TiPt2S3Se3 [Cm]
functional: rVV10
shear modulus (Hill average): 23.56 GPa
Young's modulus (Hill average): 59.91 GPa
Poisson's ratio (Hill average): 0.271
hole mass (harmonic mean over directions): 0.731 m_e

MgAuZn2 [I4/mmm]
functional: PET-MAD-S 1.6 (machine-learned potential)
shear modulus (Hill average): 23.25 GPa
Young's modulus (Hill average): 63.59 GPa
elastic constant C11: 114.5 GPa
elastic constant C12: 83.96 GPa
elastic constant C13: 64.62 GPa
elastic constant C33: 85.68 GPa